First-principles data

compound	space group	system	method	remark	result
wurtzite GaN	#186	Be dopant on a Ga site, charge state -1	r²SCAN	such values missed their lab check	N 1s core-electron binding energy shift ΔCEBE referenced to defect-free bulk (initial-state model, mean of 4 atoms at a distance of 1.8 Å from the defect centre) -0.85 eV; N 1s binding energy shift relative to defect-free bulk in the initial-state approximation (single atom 3.3 Å from the defect centre) -0.50 eV
beta-Si3N4	-	As dopant on a Si site, charge state -3	r²SCAN	such values missed their lab check	N 1s binding energy shift relative to defect-free bulk in the initial-state approximation (single atom 3.6 Å from the defect centre) -1.47 eV
Si2N2O	Cmc21	F on O's site next to a vacancy of N, charge -2	r²SCAN	such values missed their lab check	N 1s binding energy shift relative to defect-free bulk in the initial-state approximation (single atom 2.1 Å from the defect centre) -1.22 eV; N 1s binding energy shift relative to defect-free bulk in the initial-state approximation (single atom 2.2 Å from the defect centre) -2.03 eV; N 1s binding energy shift relative to defect-free bulk in the initial-state approximation (single atom 3.1 Å from the defect centre) -1.55 eV; O 1s binding energy shift relative to defect-free bulk in the initial-state approximation (single atom 3.1 Å from the defect centre) -1.50 eV; N 1s binding energy shift relative to defect-free bulk in the initial-state approximation (single atom 3.3 Å from the defect centre) -1.45 eV; N 1s binding energy shift relative to defect-free bulk in the initial-state approximation (single atom 3.4 Å from the defect centre) -1.20 eV
wurtzite AlN	P63mc	interstitial Al, charge +1	r²SCAN	such values missed their lab check	N 1s binding energy shift relative to defect-free bulk in the initial-state approximation (single atom 1.8 Å from the defect centre) 0.62 eV; N 1s core-electron binding energy shift ΔCEBE referenced to defect-free bulk (initial-state model, mean of 2 atoms at a distance of 1.9 Å from the defect centre) 1.59 eV; initial-state N 1s core-level binding energy shift relative to the pristine crystal, averaged over 2 atoms at 2.9 Å from the defect center (lower value of 2 inequivalent site types at that distance) -0.06 eV; initial-state N 1s core-level shift (CLS, binding-energy scale) from pristine bulk for one atom in the shell 2.9 Å from the defect center, higher in value of the shell's 2 site classes 0.47 eV; N 1s core-electron binding energy shift ΔCEBE referenced to defect-free bulk (initial-state model, mean of 2 atoms at a distance of 3.5 Å from the defect centre) 0.65 eV